First-principles data

Crystal	Space group	System	Functional	Remark	Ga 2p binding energy shift with respect to the pristine bulk [eV]	Initial-state contribution to the Ga 2p core-level shift relative to the perfect crystal [eV]	Final-state term of the Ga 2p CLS (referenced to the defect-free bulk) [eV]
InGaZnO4	P2/m, #10	zirconium atom occupying a gallium lattice site, Ga and Zn ordered in rows, charge +1, atom: Ga with 5 O at 1.87 to 2.43 Å, 3.2 Å from the defect	r²SCAN ΔSCF	such values missed their lab check, which had only other elements	0.52	0.53	-0.01